First-principles data

Formula & Case & Theory & Remark & Nuclear quadrupole coupling constant C_Q of ⁷¹Ga [MHz] \\
\hline
low-density a-InGaZnO$_{4}$ model with ρ = 5.53 g·cm⁻³ & Ga atom (bonded to 4 O; to 5 O without the defect; 2.57 Å from the defect) at an O vacancy (charge 0; the missing O was bonded to 2 Ga and 2 Zn; nearest metals Ga at 1.2 Å, Zn at 1.8 Å, Zn at 1.9 Å, Ga at 2.6 Å and Ga at 2.9 Å) & LAK on r2SCAN geometries & such values missed their lab check; a learned potential made the glass & 11.2 \\